Si(111) surface capped with one H per outermost atom and then modified by adding HCl at an areal density of 5.2 nm⁻², recoil ejection of Cl from the surface, chlorine at the very top of the slab, attached through 1 Cl–Si bond, recoiling perpendicularly outward, 0 K, 1.15 nm² cell
functional: r2SCAN molecular dynamics
remark: this method missed its lab check on differences between elements' cohesive energies; from the kinematics of one elastic head-on hit from behind, so not a sputtering threshold
minimum He ion energy needed to transfer the threshold recoil energy: 16.3 eV
minimum Ne ion energy needed to transfer the threshold recoil energy: 6.42 eV
minimum Ar ion energy needed to transfer the threshold recoil energy: 5.96 eV
minimum Kr ion energy needed to transfer the threshold recoil energy: 7.11 eV
minimum Xe ion energy needed to transfer the threshold recoil energy: 8.87 eV
minimum electron kinetic energy needed to reach the recoil threshold: 88.3 keV

α-quartz SiO2(10-10) with 7.6 vicinal silanols per nm², recoil ejection of H from the surface, kick along the outward normal to the H atom, which has 1 H-O bond to the surface and is outermost, 1.31 nm² cell at 0 K
functional: r2SCAN molecular dynamics
remark: not checked against measurements; from the kinematics of one elastic head-on hit from behind, so not a sputtering threshold
minimum He ion energy needed to transfer the threshold recoil energy: 11.7 eV
minimum Ne ion energy needed to transfer the threshold recoil energy: 41.3 eV
minimum Ar ion energy needed to transfer the threshold recoil energy: 78.0 eV
minimum Kr ion energy needed to transfer the threshold recoil energy: 160 eV
minimum Xe ion energy needed to transfer the threshold recoil energy: 248 eV
minimum electron kinetic energy needed to reach the recoil threshold: 3.43 keV